Task: estimate the r2SCAN+rVV10 with independent particles and HSE06's gap, where absorption reaches 1 per μm result for Sc(SO4)Br in C2/c (gap: HSE06, wavelength: 589, thickness: 500).
Answer: absorption onset (α = 1 μm⁻¹) 5.08 eV